First-principles data

## a-In–Ga–Zn–O with cation ratio In:Ga:Zn = 2:2:1, O atom (bonded to 3 In and 1 Zn; 3.09 Å from the defect) at interstitial H (charge +1; as a hydroxyl; nearest metals Ga at 2.3 Å, Ga at 2.4 Å, Ga at 2.6 Å, Zn at 2.7 Å and In at 2.7 Å)
HSE06 on r2SCAN geometries results
remark: such values missed their lab check; a learned potential made the glass
¹⁷O C_Q: 1.49 MHz

## amorphous InGaZnO4 (cooled at 3 K/ps), O atom (bonded to 2 In and 1 Ga; 3.75 Å from the defect) at interstitial H (charge +1; as a hydroxyl; nearest metals Zn at 2.4 Å, Zn at 2.4 Å, In at 2.5 Å, Ga at 2.6 Å and Ga at 2.9 Å)
LAK on r2SCAN geometries results
remark: such values missed their lab check; a learned potential made the glass; includes a lasting rearrangement of the glass; the sign means little, as η is near 1
¹⁷O C_Q: -3.49 MHz

## a-In–Ga–Zn–O with cation ratio In:Ga:Zn = 3:1:2, O atom (bonded to 2 In and 2 Zn; 2.98 Å from the defect) at interstitial H (charge -1; as a hydroxyl; nearest metals Ga at 2.3 Å, In at 2.7 Å, In at 2.7 Å, Zn at 3.1 Å and In at 3.2 Å)
LAK on r2SCAN geometries results
remark: such values missed their lab check; a learned potential made the glass; metals trap two of the electrons, and in HSE06 such forms are almost never as stable as charge +1; includes a lasting rearrangement of the glass
¹⁷O C_Q: 2.79 MHz

## amorphous In-Ga oxide (In:Ga = 3:1), O atom (bonded to 3 In and 1 Ga; 3.06 Å from the defect) at an O vacancy holding two H (charge +2; as one H on metal and a hydroxyl; the missing O was bonded to 1 In and 2 Ga; nearest metals Ga at 1.7 Å, Ga at 2.2 Å, In at 2.4 Å, In at 3.2 Å and Ga at 3.4 Å)
r²SCAN results
remark: such values missed their lab check; a learned potential made the glass; includes a lasting rearrangement of the glass
¹⁷O C_Q: 1.22 MHz
asymmetry η_Q of the quadrupole coupling tensor: 0.74